Compound  Case  Functional  Remark  Stable charge state in the p-type limit (E_F at the top of the 4H-SiC valence band) [e]  Stable charge state at the CBM of 4H-SiC [e]
a Si dangling bond (backed by three C) with N in place of the Si near the interface of SiO2 on the polar faces of 4H-SiC  0.8 Å into the 4H-SiC from interface 1, the Si face, (0001), of 4H-SiC against SiO2  TASK  one site in one model; shallow levels aren't counted  1  -1